Computed values

TaTe3 [P21/m] was studied in r²SCAN+rVV10, where its product of resistivity and electron mean free path along the least favourable axis equals 522 ×10⁻¹⁶ Ω m².
BaSrPd4Si2 [P-6m2] was studied in r²SCAN, where its main component Vzz of the EFG tensor at Ba equals -19.6 ×10²¹ V/m², its EFG asymmetry parameter η at the Ba site equals 0.00, its abs(CQ) for Ba equals 112 MHz, its highest-frequency Ba NQR line equals 56.0 MHz, its main component Vzz of the EFG tensor at Sr equals -7.31 ×10²¹ V/m² and its EFG asymmetry parameter η at the Sr site equals 0.00.
Within r²SCAN+U, CuCaO₂ [P2₁/m, no. 11] is found to have a minimum Cu–O interatomic distance of 1.87 Å and a minimum Ca–O interatomic distance of 2.25 Å.
Within r²SCAN, Zr4RhZn3 [P4/mmm] is found to have a cell volume per atom of 18.2 A^3/atom.
Within r²SCAN, InAgLa₄ [P2₁/m, no. 11] is found to have a K0 of 40 GPa.
Within r²SCAN, GaInZnO₄ [Cmcm, no. 63] is found to have a ΔE(VB1–VB2) of 0.07 eV.
Within HSE06, Sn₂InTlBr₆ [R3, no. 146] is found to have a calculated smallest direct gap of 3.49 eV, a calculated band gap in the presence of spin-orbit coupling of 3.13 eV and a calculated direct gap Eg,dir with spin-orbit coupling included of 3.30 eV.
Within r²SCAN, Ga₆Ni₁₀B [P-31m, no. 162] is found to have an occupation n_2p per B atom of 2.6 and a B 2p-band center vs. EF (occupied states) of -4.75 eV.
Within r²SCAN, CaMgS2 [R-3m] is found to have an electron DOS mass mde of 1.1 m_e, a CB effective density of states at room temperature of 3e+19 per cm³, a spacing of the two lowest CBs of 1.50 eV, a hole mass of 0.78 m_e, a m*_DOS,h of 0.87 m_e and a valence-band effective DOS at room temperature of 2e+19 per cm³.
Within r²SCAN, MoNb₂Ti₃B₄ [Amm2, no. 38] is found to have a perceptual lightness L* of 79, a CIELAB red-green coordinate a* of -1, a CIELAB yellow-blue coordinate b* of 4 and a colour coordinate C* (CIELAB) of 5.
Within r²SCAN+rVV10, OsHgCl₆ [C2/c, no. 15] is found to have a Néel transition temperature of 19 K, a mean-field ordering temperature of 33 K, a Curie–Weiss θ of -35 K, a magnon bandwidth of 11 meV, a maximum magnon velocity of 6.5 km s⁻¹ and a lowest magnon propagation speed of 3.3 km s⁻¹.
PdCdLiF₆ [P4₂nm, no. 102] was studied in r²SCAN shifted to the HSE06 gap, where its static index of refraction (electronic only) equals 1.67, its clamped-ion dielectric permittivity ε(∞) equals 2.78, its 589 nm refractive index equals 1.71, its Δn(λ → ∞) equals 0.019, its birefringence at 589 nm equals 0.017 and its photon energy at which the direct absorption coefficient reaches 1 μm⁻¹ equals 2.70 eV.
ordered Mg₀.₅Zn₀.₅TiPd₂ [R-3m, no. 166] was studied in r²SCAN, where its bare conduction-electron plasma energy Ep equals 4.44 eV, its lowest-energy plasmon equals 11.64 eV, its plasmonic quality factor −ε1/ε2 at 633 nm equals 0.19, its percentage of solar radiation absorbed by an opaque slab equals 42 %, its visible transmittance T_vis at a film thickness of 10 nm equals 30 % and its hyperbolic bandwidth equals 0.00 eV.
C₁₀H₈Cl₃NOS [P-1, no. 2] was studied in r²SCAN+rVV10, where its formation enthalpy equals -0.14 eV atom⁻¹.
Sn₂ScLa₃ [Immm, no. 71] was studied in r²SCAN, where its abs. cross section per particle volume (small sphere in water, 400–700 nm) equals 18 μm²/μm³ and its abs. cross section per particle volume (small sphere in water, 700–1350 nm) equals 5.7 μm²/μm³.
Within r²SCAN+U, U₄PaO₁₀ [I4/m, no. 87] is found to have a formation enthalpy of -3.75 eV atom⁻¹.
Within r²SCAN, RhNb₃C [Cmcm, no. 63] is found to have a minimum Nb–C interatomic distance of 2.16 Å and a minimum Nb–Rh interatomic distance of 2.69 Å.
Within r²SCAN, RuMg₂Y₃ [Cmmm, no. 65] is found to have a main component Vzz of the EFG tensor at Ru of -1.70 ×10²¹ V/m², an EFG asymmetry parameter η at the Ru site of 0.80, an abs(CQ) for Ru of 18.9 MHz and a highest-frequency Ru NQR line of 5.16 MHz.
PuCu₂Cl₈ [P-1, no. 2] was studied in r²SCAN+U+rVV10, where its local magnetic moment on Cu equals -0.57 μ_B and its local magnetic moment on Pu equals 3.80 μ_B.
Zr₄MgSc₃ [P-1, no. 2] was studied in r²SCAN, where its interband part of Im ε(ω) at a photon energy of 3 eV equals 13 and its interband part of Im ε(ω) at a photon energy of 5 eV equals 6.3.
Within r²SCAN+rVV10, CeI2Br6 [C2/c] is found to have an occupied Br 4p band center relative to the valence band maximum of -2.36 eV.
Within r²SCAN, MgRh2PdB [P4/mmm] is found to have a perceptual lightness L* of 81, a CIELAB red-green coordinate a* of 1, a CIELAB yellow-blue coordinate b* of -1 and a colour coordinate C* (CIELAB) of 2.
Ga₂Ir₃Fe₃ [Pmmm, no. 47] was studied in r²SCAN, where its main component Vzz of the EFG tensor at Ga equals -2.93 ×10²¹ V/m², its EFG asymmetry parameter η at the Ga site equals 0.69, its abs(CQ) for Ga equals 12.1 MHz and its highest-frequency Ga NQR line equals 6.53 MHz.
Within r²SCAN+rVV10, HoDy₂K₃Se₆ [C2/m, no. 12] is found to have a formation enthalpy of -2.06 eV atom⁻¹.